Calculated properties

crystal  space group  theory  phonon-limited resistivity at 300 K [μΩ cm]
HfTa3CN3  P3m1  r2SCAN  49.9